{"formula": "reaction Ru(cyclo[CH2CHCHCHCHCH])(cymene)* → Ru(cymene)* + cyclo[CH2CHCHCHCHCH]* on Ru(0001)", "case": "cymene: p-cymene", "xc": "rev-vdW-DF2", "remark": "this method missed its lab check; the barrier may be far too high, as the path may not begin at the reactant's lowest pose; no saddle, as the path falls straight to the products", "maximum energy along the proposed reaction path, relative to the adsorbed reactant [eV]": 1.03}
{"formula": "the reaction Ti(N(CH3)2)3(Cp)* → Ti(cyclo[CCHCHCHCH])(N(CH3)2)3* + H* on Si-terminated C54-TiSi2(111)", "xc": "rev-vdW-DF2", "remark": "this method missed its lab check; the surface itself rearranges; no saddle, as the path falls straight to the products", "maximum energy along the proposed reaction path, relative to the adsorbed reactant [eV]": 1.02, "E_max(proposed path) − E(gas-phase reactant) [eV]": -0.21}
{"formula": "BHI(a) → BH(a) + I(a) on the Mo(110) facet", "xc": "RPBE//rev-vdW-DF2", "remark": "no saddle, as the path falls straight to the products", "maximum energy along the proposed reaction path, relative to the adsorbed reactant [eV]": 0.02}
{"formula": "the reaction SiBrCH3* → SiCH3* + Br* on Si-terminated hexagonal MoSi2(10-11)", "xc": "optB88-vdW//rev-vdW-DF2", "remark": "the same calculation in rev-vdW-DF2 missed its lab check; the surface itself rearranges; no saddle, as the path falls straight to the products", "maximum energy along the proposed reaction path, relative to the adsorbed reactant [eV]": 0.04}